Computed values

DFT-r2SCAN predicts that calcium at the tantalum position in anosovite-type tantalum(V) nitride (Wyckoff 4c, CN = 6 (N), d_avg = 2.08 Å) (remark: a lower state may be missing; this charge state isn't settled) has a Ca site-projected magnetic moment inside the PAW augmentation sphere, defect charge 0 of 0.00 μ_B.